When an O atom (neighbours Ga at 1.85 Å (which has 5 O), In at 2.08 Å (6 O), In at 2.13 Å (6 O)) in amorphous In-Ga-Zn oxide (In:Ga:Zn = 2:1:1) (defect-free, quenched sample 2, 1 eV broadening, energy scale calibrated to ZnO's measured peak) is calculated with r²SCAN with a full core hole (remark: such values missed their lab check; a learned potential made the glass), the O K-edge absorption onset at a cross section of 0.25 Mb is 532.07 eV, the E_centroid (O K-edge XAS, 528–548 eV) is 539.04 eV, the photon energy of the 1st of 3 absorption maxima at the oxygen K edge is 533.6 eV, the O K-edge absorption peak energy (2nd of 3 peaks) is 538.9 eV and the O K-edge XANES peak position (peak 3 of 3) is 540.7 eV.
We ran LAK with a full core hole on r²SCAN geometries on an O atom (neighbours Zn at 1.94 Å (which has 3 O), Zn at 1.96 Å (4 O), Zn at 2.11 Å (4 O), Zn at 2.26 Å (4 O); 2.72 Å from the defect) at an O vacancy (charge 0; the missing O was bonded to 1 In, 1 Ga and 2 Zn; nearest metals Ga at 1.7 Å, Zn at 1.7 Å, In at 1.8 Å, Zn at 2.3 Å and In at 3.4 Å) in amorphous In-Ga-Zn-O (In:Ga:Zn = 1:1:2) (1 eV broadening applied, energy calibrant: measured ZnO peak) (remark: such values missed their lab check; a learned potential made the glass) and found that its O K-edge absorption onset at a cross section of 0.25 Mb is 531.78 eV, its E_centroid (O K-edge XAS, 528–548 eV) is 538.19 eV, its photon energy of the 1st of 2 absorption maxima at the oxygen K edge is 533.2 eV and its O K-edge absorption peak energy (2nd of 2 peaks) is 541.9 eV.
We ran LAK with a full core hole on r²SCAN geometries on an O atom (of a hydroxyl; neighbours Ga at 2.02 Å (which has 5 O), Zn at 2.02 Å (5 O), Ga at 2.08 Å (5 O); H at 0.970 Å; 0.97 Å from the defect) at interstitial H (charge +1; as a hydroxyl; nearest metals Ga at 2.4 Å, Ga at 2.7 Å, Zn at 2.7 Å, Ga at 2.8 Å and Ga at 3.2 Å) in amorphous InGaZnO4 (1 eV broadening, energy scale calibrated to ZnO's measured peak) (remark: such values missed their lab check; a learned potential made the glass; includes a lasting rearrangement of the glass) and found that its O K-edge absorption onset at a cross section of 0.25 Mb is 533.89 eV, its E_centroid (O K-edge XAS, 528–548 eV) is 539.79 eV, its photon energy of the 1st of 2 absorption maxima at the oxygen K edge is 536.4 eV and its O K-edge absorption peak energy (2nd of 2 peaks) is 542.8 eV.
We ran r²SCAN with a full core hole on a hydroxyl's O at interstitial H (charge +1) in amorphous In-Ga oxide (In:Ga = 3:1) (remark: such values missed their lab check; a learned potential made the glass; some sites aren't minima in HSE06; some sites include a lasting rearrangement of the glass) and found that its ⟨E_onset⟩ of the O K edge (mean of 16 sites, σ_abs = 0.25 Mb, broadening 1 eV, aligned to exp. ZnO peak) is 533.50 eV, its minimum O K-edge absorption onset over 16 sites (cross-section threshold 0.25 Mb, 1 eV broadening, calibrated to the measured ZnO peak) is 532.73 eV, its oxygen K-edge X-ray absorption threshold, highest of 16 sites, taken where the cross section reaches 0.25 Mb with 1 eV broadening and calibration against the measured peak of ZnO is 534.24 eV, its O K-edge onset std. dev. (1σ, 16 sites) is 0.35 eV, its mean O K-edge onset energy of the 4 sites coordinated by 2 In and 1 Ga (at a cross section of 0.25 Mb, 1 eV broadening, aligned to the experimental ZnO peak) is 533.70 eV and its average K-edge X-ray absorption threshold of the 9 oxygen sites bound to 3 In, taken where the cross section reaches 0.25 Mb with 1 eV broadening and calibration against the measured peak of ZnO is 533.33 eV.
When an O atom (neighbours Ga at 1.81 Å (which has 5 O), Ga at 1.90 Å (6 O), Ga at 2.23 Å (5 O)) in amorphous Ga2O3 (quenched structure 3, no defects, broadening of 1 eV, energy axis shifted so the ZnO peak matches experiment) is calculated with r²SCAN with half a core hole (remark: such values missed their lab check; a learned potential made the glass), the O K-edge absorption onset at a cross section of 0.25 Mb is 532.26 eV, the E_centroid (O K-edge XAS, 528–548 eV) is 539.29 eV, the photon energy of the 1st of 4 absorption maxima at the oxygen K edge is 534.0 eV, the O K-edge absorption peak energy (2nd of 4 peaks) is 537.1 eV, the O K-edge XANES peak position (peak 3 of 4) is 540.0 eV and the X-ray absorption peak energy E_p (O K edge, 4th of 4 peaks) is 542.2 eV.
We ran r²SCAN with half a core hole on an O atom (neighbours Zn at 1.88 Å (which has 4 O), Zn at 1.91 Å (4 O), In at 2.14 Å (6 O)) in amorphous In-Ga-Zn oxide (In:Ga:Zn = 3:1:2) (defect-free, quenched sample 2, 1 eV broadening, energy scale calibrated to ZnO's measured peak) (remark: such values missed their lab check; a learned potential made the glass) and found that its O K-edge absorption onset at a cross section of 0.25 Mb is 531.36 eV, its E_centroid (O K-edge XAS, 528–548 eV) is 538.60 eV, its photon energy of the 1st of 4 absorption maxima at the oxygen K edge is 534.3 eV, its O K-edge absorption peak energy (2nd of 4 peaks) is 536.4 eV, its O K-edge XANES peak position (peak 3 of 4) is 540.2 eV and its X-ray absorption peak energy E_p (O K edge, 4th of 4 peaks) is 546.5 eV.
We ran r²SCAN with a full core hole on an O atom (neighbours Zn at 1.96 Å (which has 4 O), Zn at 2.09 Å (5 O), In at 2.16 Å (6 O), In at 2.18 Å (6 O)) in amorphous In-Ga-Zn-O (In:Ga:Zn = 5:1:3) (quenched structure 1, no defects, broadening of 1 eV, energy axis shifted so the ZnO peak matches experiment) (remark: such values missed their lab check; a learned potential made the glass) and found that its O K-edge absorption onset at a cross section of 0.25 Mb is 531.96 eV, its E_centroid (O K-edge XAS, 528–548 eV) is 538.29 eV, its photon energy of the 1st of 2 absorption maxima at the oxygen K edge is 533.7 eV and its O K-edge absorption peak energy (2nd of 2 peaks) is 538.3 eV.
When an O atom (neighbours In at 2.04 Å (which has 4 O), In at 2.08 Å (6 O), In at 2.15 Å (5 O); 2.31 Å from the defect) at an O vacancy (charge 0; the missing O was bonded to 4 In; nearest metals In at 1.8 Å, In at 2.0 Å, In at 2.6 Å, In at 3.0 Å and In at 3.7 Å) in amorphous In2O3 (1 eV broadening applied, energy calibrant: measured ZnO peak) is calculated with LAK with a full core hole on r²SCAN geometries (remark: such values missed their lab check; a learned potential made the glass; it may ionize in a larger cell), the O K-edge absorption onset at a cross section of 0.25 Mb is 530.88 eV, the E_centroid (O K-edge XAS, 528–548 eV) is 538.21 eV, the photon energy of the 1st of 4 absorption maxima at the oxygen K edge is 532.6 eV, the O K-edge absorption peak energy (2nd of 4 peaks) is 534.4 eV, the O K-edge XANES peak position (peak 3 of 4) is 537.3 eV and the X-ray absorption peak energy E_p (O K edge, 4th of 4 peaks) is 539.8 eV.
We ran r²SCAN with half a core hole on an O atom (neighbours Ga at 1.92 Å (which has 5 O), Zn at 2.00 Å (4 O), In at 2.04 Å (5 O)) in amorphous In-Ga-Zn-O (In:Ga:Zn = 2:1:2) (quenched structure 2, no defects, broadening of 1 eV, energy axis shifted so the ZnO peak matches experiment) (remark: such values missed their lab check; a learned potential made the glass) and found that its O K-edge absorption onset at a cross section of 0.25 Mb is 531.38 eV, its E_centroid (O K-edge XAS, 528–548 eV) is 538.78 eV, its photon energy of the 1st of 4 absorption maxima at the oxygen K edge is 534.7 eV, its O K-edge absorption peak energy (2nd of 4 peaks) is 539.6 eV, its O K-edge XANES peak position (peak 3 of 4) is 544.2 eV and its X-ray absorption peak energy E_p (O K edge, 4th of 4 peaks) is 546.3 eV.
When an O atom (neighbours Ga at 1.82 Å (which has 4 O), Ga at 1.84 Å (5 O), Zn at 2.05 Å (5 O)) in amorphous In-Ga-Zn oxide (In:Ga:Zn = 1:2:1) (defect-free, quenched sample 3, 1 eV broadening, energy scale calibrated to ZnO's measured peak) is calculated with r²SCAN with a full core hole (remark: such values missed their lab check; a learned potential made the glass), the O K-edge absorption onset at a cross section of 0.25 Mb is 532.41 eV, the E_centroid (O K-edge XAS, 528–548 eV) is 539.04 eV, the photon energy of the 1st of 2 absorption maxima at the oxygen K edge is 534.6 eV and the O K-edge absorption peak energy (2nd of 2 peaks) is 538.7 eV.